When Ga on Sn's site next to N on O's site in rutile SnO2 (P42/mnm) (charge -1, spin 1/2, about C2v symmetry) is calculated with PBEsol on HSE06 geometries, the integrated spin density summed over all Ga sites is -0.01 electrons, the integrated spin density summed over all N sites is 0.87 electrons, the integrated spin density summed over all O sites is 0.14 electrons and the integrated spin density summed over all Sn sites is -0.01 electrons.

We ran r2SCAN on HSE06 geometries on the (In_Ga + V_O) complex in monoclinic Ga2O3 (charge: +1 e, spin: 1/2, sites: Ga (CN 4, avg. Ga–O 1.84 Å) and O (CN 3, avg. O–Ga 1.91 Å), point group: ~Cs) (remark: this charge is never the stable one) and found that its integrated spin density summed over all Ga sites is 0.17 electrons, its integrated spin density summed over all In sites is 0.42 electrons and its integrated spin density summed over all O sites is 0.41 electrons.

We ran PBEsol on HSE06 geometries on Ta on Ga's site in wurtzite GaN (P63mc) (charge +1, spin 1/2, about Cs symmetry) and found that its integrated spin density summed over all Ga sites is 0.20 electrons, its integrated spin density summed over all N sites is 0.31 electrons and its integrated spin density summed over all Ta sites is 0.48 electrons.

We ran HSE06 on the (Ga_Ge + Si_Ge) complex in rutile GeO2 (q = 0, S = 1/2, approximate Cs symmetry) and found that its integrated spin density summed over all Ga sites is -0.01 electrons, its integrated spin density summed over all Ge sites is -0.01 electrons, its integrated spin density summed over all O sites is 1.03 electrons and its integrated spin density summed over all Si sites is -0.01 electrons.